Q: What does GGA-PBEsol give for hexagonal Ba2Mg2Bi2O (P63/mmc, #194)?
A: The stiffness matrix element C13 is 23.03 GPa, the stiffness matrix element C33 is 60.59 GPa, the stiffness matrix element C44 is 32.06 GPa, the Poisson's ratio from the Hill-averaged bulk and shear moduli is 0.248, the longitudinal wave velocity of the polycrystalline aggregate is 3.418 km/s and the transverse sound velocity vt of the polycrystalline aggregate is 1.980 km/s.

Task: estimate the GGA-PBEsol result for cubic NbNiCo4 (F-43m, #216) (remark: without LO-TO splitting).
Answer: maximum zone-center phonon frequency (no LO-TO splitting) 421 cm-1